* EtSH adsorbed on bare α-Al2O3(1-102), coverage 0.82 per nm², reacted: split into C2H5S (on Al) and H (on O), 1 S-H bond opened: r2SCAN+rVV10 (remark: not checked against measurements; other products may be lower) adsorption energy with surface reaction, referenced to the gas-phase molecule (exothermic negative) -1.57 eV
* CF₂ on OH-terminated Si(111), all top-layer Si dangling bonds capped by OH, coverage 0.87 per nm², reacted: its C on 2 Si, inserted into a surface bond, and in the surface 1 Si-Si bond opened: ωB97M-V//r2SCAN+rVV10 (remark: not checked against measurements; an idealized termination; other products may be lower) adsorption energy with surface reaction, referenced to the gas-phase molecule (exothermic negative) -1.54 eV
* HBr on C-type (bixbyite) In₂O₃(111) after fluorination to 10.1 F per square nanometre, coverage 0.56 per nm², reacted: split into Br (on In) and H (on F), 1 Br-H bond opened: r2SCAN+rVV10 (remark: not checked against measurements; one of several forms of this termination; other products may be lower) adsorption energy with surface reaction, referenced to the gas-phase molecule (exothermic negative) -1.69 eV
* OH adsorbed on a bare TiC(100) slab, coverage 0.82 per nm², reacted: split into O (on C and Ti) and H (on C), 1 O-H bond opened: r2SCAN+rVV10 (remark: this method missed its lab check; other products may be lower) adsorption energy with surface reaction, referenced to the gas-phase molecule (exothermic negative) -3.56 eV
* Zr(NMe2)4 adsorbed on β-Si3N4(0001) with 6.0 OH and 6.0 NH per nm², coverage 0.67 per nm², reacted: ZrC8H25N4 (with H from the surface, on O): RPBE-D3//r2SCAN+rVV10 (remark: not checked against measurements; the surface is metastable, as it has a lower form; other products may be lower) adsorption energy with surface reaction, referenced to the gas-phase molecule (exothermic negative) -1.89 eV
* MeOH adsorbed on bare tetragonal SrTiO3(001), SrO-ended, coverage 0.83 per nm², reacted: split into CH3O (on Sr) and H (on O), 1 O-H bond opened: ωB97M-V//r2SCAN+rVV10 (remark: not checked against measurements; the real surface's reconstruction is left out) adsorption energy with surface reaction, referenced to the gas-phase molecule (exothermic negative) -1.51 eV
* trisilylamine adsorbed on fluorinated anatase TiO2(101), with 5.2 terminal F and 5.2 bridging F per nm², coverage 0.86 per nm², reacted: split into Si3NH7F (with F from the surface, on F) and H2 (unbound), 2 Si-H bonds opened and 1 H-H bond formed: rev-vdW-DF2//r2SCAN+rVV10 (remark: not checked against measurements; electrons probably enter the slab's conduction band, so it's sensitive to the cell and method; other products may be lower) adsorption energy with surface reaction, referenced to the gas-phase molecule (exothermic negative) -1.38 eV
* SiMe3(NMe2) adsorbed on fluorinated rutile SnO2(110), with 4.7 terminal F and 4.7 bridging F per nm², coverage 0.78 per nm², reacted: its Si on 2 F, rearranged, and in the adsorbate 1 Si-C bond opened and 1 C-N bond formed: rev-vdW-DF2//r2SCAN+rVV10 (remark: not checked against measurements; electrons probably enter the slab's conduction band, so it's sensitive to the cell and method; depends on the slab's thickness; other products may be lower) adsorption energy with surface reaction, referenced to the gas-phase molecule (exothermic negative) -3.12 eV
* N2H4 adsorbed on bare TiN(111), ending in Ti, coverage 1.08 per nm², reacted: split into 2 × NH2 (on Ti), 1 N-N bond opened: vdW-DF2 (remark: the same calculation in r2SCAN+rVV10 missed its lab check; other products may be lower) adsorption energy with surface reaction, referenced to the gas-phase molecule (exothermic negative) -5.51 eV
* AsH₃ on clean Ta(110), coverage 0.81 per nm², reacted: split into As (on Ta) and 3 × H (on Ta), 3 As-H bonds opened: RPBE (remark: the same calculation in r2SCAN+rVV10 missed its lab check) adsorption energy with surface reaction, referenced to the gas-phase molecule (exothermic negative) -5.09 eV